Sc4RuIr2Sn [R-3m] by DFT-r2SCAN → electric field gradient V_zz at Ir -1.81 ×10²¹ V/m², asymmetry parameter η of the Ir EFG tensor 0.00
GeBi₂Te₄/Bi₂Te₂Se bilayer by HSE06 with a spin-orbit shift → computed band gap E_g of the bottom layer 0.506 eV, computed band gap E_g of the top layer 0.532 eV
Ba₂SrGa [P4/mmm] by DFT-r2SCAN → electronic density of states at the Fermi level N(E_F) 0.60 per eV per atom, unenhanced Sommerfeld coefficient γ 5.68 mJ/(mol K²)
La₈Au₂In [C2/m], recoil-free γ-ray resonance absorption by gold-197 by DFT-r2SCAN → quadrupolar splitting for Au -1.52 mm/s, electric field gradient V_zz at Au -13.0 ×10²¹ V/m², asymmetry parameter η of the Au EFG tensor 0.80
CaGeP [P4/nmm] by DFT-r2SCAN → A^U 2.5
TaNbAuZn [Cmm2], recoil-free γ-ray resonance absorption by gold-197 by DFT-r2SCAN → quadrupolar splitting for Au 0.68 mm/s, electric field gradient V_zz at Au 5.95 ×10²¹ V/m², asymmetry parameter η of the Au EFG tensor 0.72
Bi2MnTeO8 [C2/m] by r²SCAN+U → N(E_F) including spin-orbit coupling 0.13 per eV per atom
BaAuScTe2Se [Cmcm] by r²SCAN+rVV10 → magnitude of e²qQ/h at the Au site 41.9 MHz, maximum gold nuclear quadrupole resonance (NQR) frequency 21.4 MHz
Y₂Ir₃AuGe₄ [P-4m2] by DFT-r2SCAN → electric field gradient V_zz at Au 11.7 ×10²¹ V/m², asymmetry parameter η of the Au EFG tensor 0.00, magnitude of e²qQ/h at the Au site 155 MHz, maximum gold nuclear quadrupole resonance (NQR) frequency 77.3 MHz
Ag(111)/1L PbI₂ contact by r²SCAN+rVV10 with HSE06 band edges (remark: this method failed a lab check: a barrier's change between two contacts, against spectra) → φ_Bn -0.366 eV
Ti₂Ni₅Pt [Pbam] by DFT-r2SCAN → electric field gradient V_zz at Pt -13.9 ×10²¹ V/m², asymmetry parameter η of the Pt EFG tensor 0.54
Cs₃LiIrO₄ [C2/c], recoil-free γ-ray resonance absorption by iridium-193 by DFT-r2SCAN → quadrupolar splitting for Ir 7.97 mm/s, electric field gradient V_zz at Ir 51.6 ×10²¹ V/m², asymmetry parameter η of the Ir EFG tensor 0.12
spinel manganese thiochromite [Fd-3m], Vac_Cr⁰ center, under chromium-rich conditions by DFT-r2SCAN (remark: ends as Mn on Cr's site beside a vacancy of Mn) → change in net magnetic moment 4 μ_B
Hg(AsF₆)F [P2₁/c] by r²SCAN+rVV10 → electric field gradient V_zz at Hg -32.7 ×10²¹ V/m², asymmetry parameter η of the Hg EFG tensor 0.15, magnitude of e²qQ/h at the Hg site 306 MHz, maximum mercury nuclear quadrupole resonance (NQR) frequency 153 MHz
ZnIrF₆ [P-31c], recoil-free γ-ray resonance absorption by iridium-193 by DFT-r2SCAN → quadrupolar splitting for Ir 7.01 mm/s, electric field gradient V_zz at Ir 45.5 ×10²¹ V/m², asymmetry parameter η of the Ir EFG tensor 0.00
Zr8Co2IrCu [C222] by DFT-r2SCAN → Curie-Weiss temperature θ_CW 109 K, spin-wave stiffness constant D 2410 meV Å², exchange stiffness constant 1.5 pJ/m